{"formula": "Mg_6 on monolayer h-BN", "case": "unreacted on the surface", "xc": "PBEsol", "remark": "the same calculation in r2SCAN+rVV10 missed its lab check; a larger cell may hold a lower, longer shape", "energy of the heaped or upright form less the flat-lying form [eV]": -0.55}
{"formula": "an adlayer of AlF on Ir(100)", "case": "1.19 nm² cell", "xc": "harmonic free energies on r²SCAN+rVV10//rev-vdW-DF2", "remark": "not checked against measurements; rough, and ignores reactions; a lower bound, as no denser layer was counted", "equilibrium coverage (200 °C, under 10 Pa of AlF) [per nm²]": 13.4, "equilibrium coverage (300 °C, under 10 Pa of AlF) [per nm²]": 13.4, "equilibrium coverage (400 °C, under 10 Pa of AlF) [per nm²]": 13.4}
{"formula": "monoclinic HfO2", "sg": "P21/c", "case": "C on O's site next to Ti on Hf's site, charge +1, spin 1/2, on the O site with 3 Hf at a mean 2.08 Å, about C1 symmetry, nucleus: Hf with 7 O at 2.02 to 2.34 Å, 3.12 Å from the atom with the most spin", "xc": "HSE06", "remark": "hardly checked against measurements for such a metal; this charge is never the stable one; the isotropic part lacks core polarization", "principal ¹⁷⁷Hf hyperfine value (smallest in size) [MHz]": 15.1, "principal ¹⁷⁷Hf hyperfine value (middle in size) [MHz]": 16.0, "principal ¹⁷⁷Hf hyperfine value (largest in size) [MHz]": 21.9}
{"formula": "amorphous In-Ga-Zn oxide (In:Ga:Zn = 10:1:1)", "case": "O atom (bonded to 3 In and 2 Zn; to 3 In and 1 Zn without the defect; 3.06 Å from the defect) at interstitial H (charge -1; as a hydroxyl; nearest metals Ga at 2.4 Å, In at 2.6 Å, In at 2.7 Å, In at 2.7 Å and In at 3.2 Å)", "xc": "r²SCAN", "remark": "not checked against measurements; a learned potential made the glass; metals trap two of the electrons, and in HSE06 such forms are almost never as stable as charge +1; includes a lasting rearrangement of the glass; without the cell's charged background, about 0.2 eV higher per unit of positive charge; with the core hole its sign may differ", "initial-state O 1s binding-energy shift (relative to its element's mean in the defect-free film) [eV]": 0.55, "initial-state O 1s binding-energy shift (relative to the same atom without the defect) [eV]": 0.04}
{"formula": "alpha-quartz SiO2", "sg": "P3221", "case": "C on O's site next to interstitial K, net spin 1 μB at charge 0 and 0 μB at charge -1", "xc": "HSE06", "remark": "such energies were too low in their lab check", "vertical emission energy if radiative (electron capture at charge 0) [eV]": 2.44, "vertical photoionization energy (electron release from charge -1) [eV]": 4.80, "vertical emission energy if radiative (hole capture at charge -1) [eV]": 3.02, "vertical photoionization energy (hole release from charge 0) [eV]": 5.38}
{"formula": "amorphous gallium zinc oxide with an atomic Ga:Zn ratio of 1:1", "case": "O atom (bonded to 2 Ga and 2 Zn; to 2 Ga and 1 Zn without the defect; 3.04 Å from the defect) at an O vacancy (charge 0; the missing O was bonded to 2 Ga and 1 Zn; nearest metals Ga at 1.4 Å, Zn at 1.8 Å, Ga at 2.0 Å, Zn at 3.1 Å and Zn at 3.2 Å)", "xc": "r²SCAN", "remark": "not checked against measurements; a learned potential made the glass; with the core hole its sign may differ", "initial-state O 1s binding-energy shift (relative to its element's mean in the defect-free film) [eV]": 0.60, "initial-state O 1s binding-energy shift (relative to the same atom without the defect) [eV]": 0.58}
{"formula": "Ta(110) + 0.8 Cl nm⁻² (terrace)", "case": "etch step *TaOCl + *Cl → TaOCl2(g) (the Ta is an adatom, and takes Cl from the terrace), in-plane supercell area: 1.23 nm2", "xc": "r²SCAN+rVV10", "remark": "the open-shell product is less sure", "zero-point correction to the reaction energy (to the separated products) [eV]": -0.03}
{"formula": "reactant complex of the gas-phase reaction MoH2Cp2 + Si(OOH)(OSiH3)3 → MoH(OOSi(OSiH3)3)Cp2 + H2", "case": "singlet; second reactant: a molecular model of a hydroperoxide; surface modeled: silica", "xc": "PBE0-D3(BJ)//ωB97X-D3(BJ)", "remark": "not checked against measurements", "enthalpy at 298 K relative to the separated reactants [kJ/mol]": -56.6}
{"formula": "amorphous Al2O3 with a surface OH density of 7.2 nm⁻²", "case": "band of the Al-O stretch of OH bonded to Al (mixed with the bend of OH bonded to Al; the 2nd highest in wavenumber of 3 such; one mode per cell), slab model with a cell area of 1.1 nm²", "xc": "r²SCAN+rVV10", "remark": "one small patch, and a learned potential made the glass", "mean length of the stretching bonds [Å]": 1.734, "Cartesian force constant between the bond's two atoms (along the bond) [eV/Å²]": 19.2, "share of the named motion in the band [%]": 57}
{"formula": "atomic Ni adsorbed on Si-terminated NiSi2(111) precovered with 7.8 Si per nm²", "case": "1.15 nm² cell", "xc": "rev-vdW-DF2", "shortest bond from adsorbate Ni to surface Si [Å]": 2.21, "shortest bond from adsorbate Ni to surface Ni [Å]": 2.57}
{"formula": "the reaction SiH2I2* → SiHI2* + H* on Si-terminated tetragonal WSi2(112) precovered with 4.8 CH3 per nm²", "case": "1.24 nm² cell", "xc": "RPBE//rev-vdW-DF2", "remark": "the surface itself rearranges; the layer rearranges into a higher form than its reference, and a lower one may exist; the reactant is unbound in this method, so this means little", "activation barrier from the adsorbed reactant [eV]": 2.10}
{"formula": "defect complex of C_O and F near the interface of amorphous Al2O3 on amorphous InGaZnO4", "case": "1.2 Å from interface 1 on the amorphous InGaZnO4 side", "xc": "HSE06", "remark": "one site in one model; its depth differs with its charge", "net spin moment (charge state +5) [μB]": 0.00}
{"formula": "a CuInP2S6-type monolayer of CuBiP2Se6 in its polar form", "case": "the polar form is taken with its dipole pointing up, in an applied vertical field D/ε0, positive upward, atoms held fixed, steps are vacuum above minus below, without the applied field's own drop", "xc": "PBEsol", "remark": "not checked against measurements", "electrostatic potential step at 2 V/nm [mV]": 1453.5}
{"formula": "pristine Ru(0001) slab", "case": "gain peak (mostly the C-O stretch of O bonded to C and Ru) in the infrared difference spectrum (after less before, reacting groups only, field normal to the surface, 20 cm-1 line width) of the step Cu(acac)2 → Cu(acac)* + acac*, slab model with a cell area of 1.0 nm²", "xc": "r²SCAN+rVV10", "remark": "not checked against measurements; the product may have lower forms", "infrared intensity gained (per cell, as that of one line of the same height) [km/mol]": 2.6}
{"formula": "gas-phase dissociative electron attachment e⁻ + YCl2(OiPr) → YCl2⁻ + OiPr", "xc": "CCSD(T)//ωB97X-D3(BJ)", "remark": "not checked against measurements", "thermochemical threshold energy at 0 K [eV]": 3.62}
{"formula": "zinc telluride", "sg": "F-43m", "case": "Nb-on-Zn substitution (NbZn)", "xc": "r²SCAN+rVV10 with HSE06 band edges", "remark": "spin-orbit coupling matters here, and is left out; less sure for a partly filled d or f shell", "transition level above valence band (+1/0) [eV]": 1.46, "transition level below conduction band (+1/0) [eV]": 0.87}
{"formula": "pristine molybdenum (110) substrate", "case": "surface Mo atom (bonded to 10 Mo, and to Hf of the adsorbate; level with the adsorbate-free surface's top heavy atom; one of 2 alike) beside intact adsorbed HfCp(NMe2)3, surface concentration Γ = 0.89 nm⁻²", "xc": "r²SCAN ΔSCF on r²SCAN+rVV10 geometries", "remark": "its lab check passed, but had no case like this; partly dissociated, with a bond stretched by over 18%", "core-level Mo 3d5/2 binding energy (from the Fermi level, calibrated to one measured line) [eV]": 227.48, "core-level Mo 3d5/2 binding-energy shift (relative to the substrate's own line) [eV]": -0.42, "initial-state part of the Mo 3d5/2 shift (relative to the substrate's own line) [eV]": -0.35, "final-state (screening) part of the Mo 3d5/2 shift (relative to the substrate's own line) [eV]": -0.07}
{"formula": "gas-phase oxidative addition of PH3 to Pt(CH3)2 to form PtH(CH3)2(PH2)", "xc": "transition-state theory with Eckart tunneling on ωB97M-V//ωB97X-D3(BJ)", "remark": "this method missed its lab check on rates; a lower saddle may exist; needs a change of spin, so may be far slower; may be far slower at low pressure; the pair may be trapped as a complex; a path in another spin may be far faster; strong spin-orbit coupling is left out", "log10 of the reaction probability per collision (100 °C, triplet path, high-pressure limit)": -18.2, "log10 of the reaction probability per collision (200 °C, triplet path, high-pressure limit)": -14.9, "log10 of the reaction probability per collision (300 °C, triplet path, high-pressure limit)": -12.8, "log10 of the reaction probability per collision (400 °C, triplet path, high-pressure limit)": -11.2}
{"formula": "(-111)-oriented monoclinic ZrO2 after surface hydroxylation (4.5 × 10¹⁴ OH/cm² in bridging sites)", "case": "surface Zr atom (bonded to 6 O, and to Cl of the adsorbate; 1.7 Å below the adsorbate-free surface's top heavy atom) beside reacted HfCp2Cl2 (split into C10H10ClHf (on O) and Cl (on Zr)), surface concentration Γ = 0.75 nm⁻²", "xc": "PBEsol ΔSCF on r²SCAN+rVV10 geometries", "remark": "its lab check passed, but had no case like this; other products may be lower; less sure for a transition metal in a compound", "core-level Zr 3d5/2 binding-energy shift (relative to the substrate's own line) [eV]": 0.09}
{"formula": "the aqueous equilibrium [Co(C10H13N2O8)(H2O)]⁻ ⇌ [Co(C10H12N2O8)(H2O)]²⁻ + H⁺", "case": "ligand, in any protonation state: ethylenediaminetetraacetate", "xc": "PBE0-D3(BJ)/SMD//B3LYP-D4 with no outer waters and a literature proton hydration energy", "remark": "the same calculation in ωB97M-V/SMD missed its lab check; the method's mean absolute error on like measurements is 4.1 log units", "pKa at 25 °C": 5.3}
{"formula": "AlN (0001) face with adsorbed fluorine (F/top-layer Al atomic ratio = 0.75)", "case": "surface Al atom (bonded to F and 3 N; 1.7 Å below the adsorbate-free surface's top heavy atom) beside intact adsorbed AlMe2Cl, surface concentration Γ = 1.00 nm⁻²", "xc": "HSE06 ΔSCF on r²SCAN+rVV10 geometries", "remark": "its lab check passed, but had no case like this; the slab has an unscreened polarization field; the slab's own field lowers the top's lines by roughly 0.55 eV against the substrate's; at best metastable, as a reacted form is lower; a bond of the surface opens", "core-level Al 2p3/2 binding-energy shift (relative to the substrate's own line) [eV]": -0.23}
{"formula": "(Bi, Sc) co-substituted perovskite BaTiO3 (2 Bi on Ba sites and 2 Sc on Ti sites per 8 formula units)", "case": "one quasi-random structure, cell and atomic positions fully optimized", "xc": "HSE06 on r²SCAN+rVV10 geometries", "remark": "not checked against measurements", "energy relative to 0.75 perovskite BaTiO3 + 0.25 perovskite BiScO3 [meV per formula unit]": 5.2}
{"formula": "one additional O atom incorporated in an amorphous Cu50Ta50 matrix", "case": "model-averaged, half filling of the ground-state site, ideal triplet O2 gas", "xc": "RPBE on rescaled r²SCAN geometries", "remark": "not checked against measurements; the glass itself settled at a site, which makes this unsure; a most stable site has a host atom moved to another place, and a lower one may have been missed; a learned potential made the glass", "log10 of the gas pressure in bar (25 °C)": -106.6, "log10 of the gas pressure in bar (100 °C)": -83.3, "log10 of the gas pressure in bar (400 °C)": -42.0}
{"formula": "copper", "sg": "Fm-3m", "case": "Ni_Cu-H_i pair, supercell of 108 sites, pair distance 1.55 Å, 3 shared host neighbours, H with 3 neighbouring Cu", "xc": "PBEsol on rescaled r²SCAN geometries", "remark": "not checked against measurements", "binding energy (positive if they attract) [eV]": -0.040}
{"formula": "platinum dialuminide", "sg": "Fm-3m", "case": "Cd-on-Pt substitution (CdPt), Δμi ≤ 0 and vacancy E_f ≥ 0 as the only bounds on the rich limits, no limits from other compounds", "xc": "PBEsol on r²SCAN geometries", "remark": "not checked against measurements", "solution energy (Pt-rich, Cd from bulk Cd) [eV]": 3.06, "solution energy (Al-rich, Cd from bulk Cd) [eV]": 0.46}
{"formula": "HfF4 in the amorphous phase", "case": "ligand transfer F* + CCl4 → Cl* + CFCl3, which hands Cl to a top Hf atom (originally bonded to 6 F), in-plane supercell area: 1.39 nm2", "xc": "RPBE//r²SCAN+rVV10", "remark": "r2SCAN+rVV10 missed its lab check on barriers; one site of one small amorphous model; the saddle may be that of another motion", "activation barrier (from the adsorbed state) [eV]": 0.74, "transition-state energy (relative to the separated reactants) [eV]": 1.15, "reverse barrier (from the adsorbed products) [eV]": 0.25, "overall barrier (largest rise from any state to a later one, desorption included) [eV]": 1.15}
{"formula": "surface reaction (CH3)2NNH2(ads) → N(CH3)2(ads) + NH2(ads) on CH2CHCH2-covered Rh(111) (3.0 CH2CHCH2 per nm²)", "case": "periodic surface cell of 1.01 square nanometres", "xc": "optB88-vdW//rev-vdW-DF2", "remark": "the same calculation in rev-vdW-DF2 missed its lab check on clean surfaces' barriers; any barrier to entering the layer is left out", "energy of the transition state relative to the gas-phase reactant [eV]": -0.57}
{"formula": "Ga_Si near the Si3N4/Al0.25Ga0.75N polar-face interfaces", "case": "4.0 Å into the amorphous Si3N4 from interface 1, the metal face, (0001), of Al0.25Ga0.75N against Si3N4, at a site bonded to 4 N, Fermi level at the VBM of Al0.25Ga0.75N, against α-Ga and Si", "xc": "HISS", "remark": "one site in one model; its rebonding leaves an atom further out short of a bond; a hybrid's energy for a metal is a doubtful reference; not checked against measurements", "formation energy (charge +1) [eV]": 2.76}
{"formula": "Ir(111)/Pca2_1-Hf0.5Zr0.5O2(111)/Ir(111) junction in short circuit", "case": "6 cation planes thick, ordered alloy, fcc Ir strained to fit the film, abrupt single-domain model, polarization counted from cubic fluorite, with 1/2 O added for each outermost cation at its top interface, polarized toward the top interface", "xc": "PBEsol with a finer k-mesh on r²SCAN+rVV10 geometries", "remark": "not checked against measurements; includes any change in the interface's reconstruction", "energy change from the stoichiometric interface (relative to O2 at 0 K, uncorrected) [eV per O added]": -2.04}
{"formula": "germanium-I", "case": "substitutional Cu (CuGe), at the measured lattice, charge -2, spin 1/2, about Cs symmetry, nucleus: Cu with 4 Ge at 2.30 to 2.35 Å, part of the defect, 2.35 Å from the atom with the most spin", "xc": "r²SCAN on HSE06 geometries", "remark": "not checked against measurements; probably depends on the cell's size; sensitive to the k-mesh", "quadrupole coupling eQVzz/h of ⁶³Cu [MHz]": -32.1}
{"formula": "reaction Cu(P(CH3)3)(Cp)* → Cu(Cp)* + P(CH3)3* on Al/Cu-terminated η2-CuAl(001) (axes b < c < a)", "xc": "harmonic transition-state theory on rev-vdW-DF2", "remark": "this method missed its lab check on barriers", "log10 of the forward rate constant in s⁻¹ (200 °C)": 11.2, "log10 of the forward rate constant in s⁻¹ (300 °C)": 11.4, "log10 of the forward rate constant in s⁻¹ (400 °C)": 11.6, "log10 of the backward rate constant in s⁻¹ (300 °C, per site at unit coverages)": 5.9, "log10 of the reaction probability per collision from the gas (300 °C)": 0.0}
{"formula": "I/Si(100)-(2×1) with I-Si-Si-I dimers", "case": "etch step (*Si)2(*SiI)SiI + H2O(g) → (*Si)2(*SiI)Si(OH) + HI(g) (H2O replacing I), lateral cell size: 1.18 nm²", "xc": "r²SCAN+rVV10", "remark": "not checked against measurements; includes the strain of a crowded layer", "adsorption energy before reaction (negative if bound) [eV]": -0.20, "reaction energy (from the separated reactants to the separated products) [eV]": -0.08, "reaction energy (from the separated reactants to the adsorbed products, before desorption) [eV]": -0.40, "desorption energy of the gaseous product [eV]": 0.32}